Computed values

compound & symmetry & system & theory & shortest distance between the two Gd atoms [Å] \\
\hline
Ti$_{7}$GdC$_{8}$ & Fmmm, orthorhombic & pair in the close arrangement & GGA-PBEsol & 3.108 \\